Calculated properties

compound	symmetry	functional	result
Co2AlSi2	#164	r2SCAN	lattice constant a 3.893 Å; lattice constant c 4.584 Å
MnPd3Ga2	#123	r2SCAN	lattice constant a 3.131 Å; lattice constant c 8.966 Å; mass density 9.705 g/cm³; avg. NN distance rNN 2.648 Å; shortest nearest-neighbor distance 2.623 Å